Calculations on a gold-for-zinc substitution ($\mathrm{Au_{Zn}}$) in magnesium zinc selenide MgZn$_{7}$Se$_{8}$ (F$\bar{4}$3m, no. 216) (an ordered alloy, on the 4b site with 4 Se neighbours at a mean 2.47 Å) with DD-RSH-CAM (remark: a charge may not be stable; this method missed its lab check on levels) yield an emission linewidth at 300 K for electron capture by the 0 charge state of 0.27 eV. Calculations on the reaction C2H5* + H* → C2H6(g) (recombinative desorption) at two bonded surface atoms (Al-C2H5 and As-H) on otherwise clean AlAs(110) (1.36 nm² cell) with transition-state theory on r²SCAN+rVV10 (remark: this method missed its lab check on barriers; a higher saddle may lie on the way) yield a log k (base 10, s⁻¹), 400 °C of 3.8, a log k (base 10, s⁻¹), 550 °C of 5.5 and a log k (base 10, s⁻¹), 700 °C of 6.6. With RPBE//r²SCAN+rVV10, we obtain for the reaction Br(g) → Br(surface) on Rh(111) slab, initially bare, with Br surface coverage of 4.0 atoms per square nanometre (0.75 nm² cell) (remark: r2SCAN+rVV10 missed its lab check; r2SCAN+rVV10's magnetism here may be an artefact) a mean energy of reaction for building up this coverage from zero of -2.66 eV. Calculations on an O atom (bonded to 4 Zn at 1.98 to 2.05 Å) in amorphous gallium zinc oxide with an atomic Ga:Zn ratio of 1:5 (defect-free, quenched sample 3) with LAK on r²SCAN geometries (remark: such values missed their lab check; a learned potential made the glass) yield a C_Q(¹⁷O) of -1.66 MHz. Calculations on N$_{2}$O* → NO* + N* on Ru(0001) with 0.6 p-cymene molecules per nm² preadsorbed (1.59 nm² cell, cymene: p-cymene) with RPBE//rev-vdW-DF2 yield an E$_{TS}$ − E$_{IS}$, with the adsorbed reactant as initial state of 0.07 eV and an activation barrier for the back reaction starting from separately adsorbed products of 2.36 eV. With B3LYP-D4/C-PCM with no outer waters, we obtain for the aqueous [Zr(C$_{2}$O$_{4}$)$_{2}$(OH)(H$_{2}$O)$_{3}$]⁻ ion (dodecahedral, singlet, ligand bound by 4 carboxyl O; ligand, in any protonation state: oxalate) a shortest Zr–O(carboxyl) bond length of 2.174 angstrom, a d$_{max}$(Zr–O_carboxyl) of 2.227 angstrom, a Zr–O(hydroxo) bond length of 2.013 angstrom, a d$_{min}$(Zr–OH2) of 2.314 angstrom and a maximum Zr–O(water) bond length of 2.388 angstrom. Calculations on a Si atom (bonded to 4 O at 1.59 to 1.68 Å; 2.3 Å from the defect's centre; 2.5 Å into the amorphous SiO2 from the interface) at interstitial H (charge +1; 2.8 Å into the amorphous SiO2 from the interface) in a stack of amorphous SiO2 on amorphous InGaZnO4 (model 2) with r²SCAN ΔSCF on HSE06 geometries (remark: atoms' shifts narrowly missed their lab check; one small model of the interface; the frozen core made Si's shifts 12% too large in test molecules) yield a Si 2p core-electron binding energy shift (ΔCEBE), zeroed at the interior average of the amorphous SiO$_{2}$ film without the defect of 0.48 eV. Calculations on 4H-SiC (P63mc) doped with 3.8×10²⁰ cm⁻³ In (0.781% of the Si sublattice) (periodic array of neutral dopants, site beside 4 C (hexagonal), at the undoped r2SCAN lattice, site symmetry 3m, no spin-orbit coupling) with r²SCAN (remark: not checked against measurements; another form is close in energy, and other methods may prefer it; its carriers are neither clearly free nor bound; the valence band edge is ill-defined) yield a theoretical average energy above E$_{v}$ of the dopant-induced gap band in the minority-spin channel of 0.10 eV, a theoretical E$_{min}$ − E$_{V}$ for the minority-spin impurity band in the band gap of -0.02 eV, a theoretical top of the spin-down (minority) in-gap impurity band, referenced to the valence band top of 0.17 eV, an in-gap impurity band (IB) occupancy for minority spin of 41 %, an In character of the minority-spin in-gap impurity band of 10 % and a percentage of the dopant-induced minority-spin band in the gap residing on the atoms next to indium of 25 %.